When the Al vacancy on Al-terminated θ-CuAl2(211) (unreconstructed surface, lowest-energy termination) is calculated with r²SCAN (remark: this method missed its lab check on pure metals' adatoms; this ideal face wouldn't be stable in equilibrium), the migration barrier along [-111] is 0.43 eV, the Q_∥ (E_f + E_m) for diffusion parallel to [-111], stoichiometric crystal at 300 °C is 0.81 eV, the migration energy perpendicular to [-111] is 0.61 eV and the sum of formation and migration energies for diffusion across [-111], stoichiometric composition at 300 °C is 0.99 eV.
We ran GGA-PBEsol on Ga migration by the vacancy mechanism in Rh (Fm-3m) (path: the lowest for long-range travel, on Rh's site, paired with a vacancy of Rh) and found that its activation energy for migration is 1.78 eV.
We ran PBEsol on r2SCAN geometries on interstitial Ag (Ag(i)) diffusion in Nb2N (P-31m, #162) (remark: not checked against measurements) and found that its barrier to migration parallel to the (001) plane is 1.24 eV, its 3D migration barrier is 3.02 eV and its E_sol of Ag at the highest saddle point (μ_Ag = E_bulk) is 7.98 eV.
We ran GGA-PBEsol on interstitial Pd (Pd(i)) diffusion in 4H-SiC (path: the lowest for long-range travel within one plane, charge 0) (remark: not checked against measurements) and found that its activation energy for migration is 0.88 eV.